Simulation summary

[DFT (PBEsol)] Ba2Ag6SnPb [Amm2, orthorhombic]: volume = 25.4 Å³/atom